DFT results

formula  symmetry  system  functional  remark  result
monoclinic Ca2Au2Ga3  No. 12  -  r2SCAN  -  principal component of the electric field gradient at the gold site -9.20 ×10²¹ V/m²; electric field gradient asymmetry η at the gold nucleus 0.54
monoclinic K2Tl2IrO6  No. 12  -  r2SCAN  -  magnon stiffness constant D 313 meV Å²; micromagnetic exchange constant 0.70 pJ/m
tetragonal Ge5Te4Se  No. 139  free carriers (electrons)  HSE06+SOC  -  thermoelectric power at 600 K and a carrier density of 1e+18 cm⁻³ 88 μV/K
AgBi(SO4)2  R-3  holes  HSE06+SOC  -  thermoelectric power at 600 K and a carrier density of 1e+18 cm⁻³ 800 μV/K; thermoelectric power at 600 K and a carrier density of 1e+19 cm⁻³ 601 μV/K; thermoelectric power at 600 K and a carrier density of 1e+20 cm⁻³ 403 μV/K; thermoelectric power at 600 K and a carrier density of 1e+21 cm⁻³ 205 μV/K
ErAu on β-Ga2O3(010)  -  -  r2SCAN  -  interfacial energy γ -2.27 J m⁻²
orthorhombic Cr2FeGeN  No. 25  -  r2SCAN+SOC  -  N orbital moment for magnetization along the a axis -0.002 μ_B; orbital moment μ_L of N for b-axis magnetisation 0.003 μ_B
triclinic C31H24N9O  No. 1  -  r2SCAN+rVV10  -  V/N 10.2 Å3/atom
orthorhombic FeOF  No. 62  -  r2SCAN+SOC  -  MAE per unit volume 0.46 MJ/m³; magnetocrystalline anisotropy (MCA) 0.10 meV per magnetic atom
ZnMnTe2  R3m  -  r2SCAN+SOC  -  orbital contribution to the Mn magnetic moment with spins oriented along [1 0.50 0.40] 0.029 μ_B; orbital moment μ_L of Mn for b-axis magnetisation 0.025 μ_B
orthorhombic Rh2Se3  No. 60  -  r2SCAN+SOC  The undoped crystal's own electrons and holes change the coefficient by 10 μV/K or more up to 10²⁰ per cm³ at 300 K, up to 10²⁰ at 600 K and up to 10²¹ at 900 K, and the second set's often at heavier doping and lower temperature too. Those values, of which some even have their sign reversed, hang on the overlap, and on giving electrons and holes the same relaxation time. r2SCAN can close a real gap  thermoelectric power of the undoped crystal at 600 K with density-of-states scattering 6 μV/K
rhombohedral LaAlO3  R-3c  Ca on La's site next to F on O's site  HSE06  -  pair binding energy (positive = bound) for (Ca_La–F_O)⁺ from Ca_La⁰ + F_O⁺ 0.16 eV; pair binding energy (positive = bound) for (Ca_La–F_O)⁰ from Ca_La⁻ + F_O⁺ 0.28 eV
monoclinic RbLiMoO4  No. 9  mobile holes (h⁺)  HSE06+SOC  The holes are so heavy that they may hop rather than move in bands, which the calculation assumes  (S²σ/τ)_max at T = 300 K 8.7 ×10¹⁰ W/(m K² s); (S²σ/τ)_max at T = 600 K 9.2 ×10¹⁰ W/(m K² s); (S²σ/τ)_max at T = 900 K 8.7 ×10¹⁰ W/(m K² s)
tetragonal Zr3FeZn2  No. 123  -  r2SCAN+SOC  -  Fe orbital moment for magnetization along the a axis 0.032 μ_B
monoclinic Fe2Co3Ir4  No. 12  -  r2SCAN+SOC  -  orbital moment μ_L of Fe for b-axis magnetisation 0.081 μ_B; orbital contribution to the Fe magnetic moment with spins oriented along [−0.04 0 1] 0.068 μ_B
orthorhombic Co2PaOsO8  No. 65  osmium-189 Mössbauer spectra  r2SCAN  -  e²qQ for Os 7.48 mm/s; principal component of the electric field gradient at the osmium site 10.5 ×10²¹ V/m²; electric field gradient asymmetry η at the osmium nucleus 0.27
tetragonal Mg3Au2Sn  No. 123  -  r2SCAN  -  principal component of the electric field gradient at the gold site 2.59 ×10²¹ V/m²; electric field gradient asymmetry η at the gold nucleus 0.00; size of the Au NMR quadrupolar coupling C_Q 34.3 MHz; highest pure quadrupole resonance frequency of gold 17.2 MHz
orthorhombic Zr2AuAl  No. 47  -  r2SCAN  -  principal component of the electric field gradient at the gold site -19.0 ×10²¹ V/m²; electric field gradient asymmetry η at the gold nucleus 0.95
Cs2RbAu3Bi2  R-3m  -  r2SCAN+rVV10  -  principal component of the electric field gradient at the gold site -39.7 ×10²¹ V/m²; electric field gradient asymmetry η at the gold nucleus 0.25; size of the Au NMR quadrupolar coupling C_Q 525 MHz; highest pure quadrupole resonance frequency of gold 265 MHz
tetragonal MgHgTe2  No. 115  -  r2SCAN+rVV10  -  rms displacement of Mg along c at 298 K 0.151 Å; rms displacement of Mg perpendicular to c at 298 K 0.154 Å; rms displacement of Hg along c at 298 K 0.206 Å; rms displacement of Hg perpendicular to c at 298 K 0.185 Å; rms displacement of Te along c at 298 K 0.141 Å; rms displacement of Te perpendicular to c at 298 K 0.145 Å
tetragonal BaCaZn  No. 129  -  r2SCAN+rVV10  -  magnetic moment 0.00 μ_B/atom
tetragonal Al2CS  No. 115  -  r2SCAN  -  polaron mass for holes 0.87 m_0
trigonal RhIrAsO6  No. 163  iridium-193 Mössbauer spectra  r2SCAN  -  quadrupole splitting ΔE_Q of Ir 1.96 mm/s; principal component of the electric field gradient at the iridium site 12.7 ×10²¹ V/m²; electric field gradient asymmetry η at the iridium nucleus 0.00
Ba6SrZr(BO3)6  R-3  Al on Zr's site, in the growth that favours it most  r2SCAN with HSE06 band edges  further charges may be stable  midgap formation energy -0.94 eV
tetragonal LaMg8Ir4  No. 139  iridium-193 Mössbauer spectra  r2SCAN  -  quadrupole splitting ΔE_Q of Ir -6.39 mm/s; principal component of the electric field gradient at the iridium site -41.4 ×10²¹ V/m²; electric field gradient asymmetry η at the iridium nucleus 0.08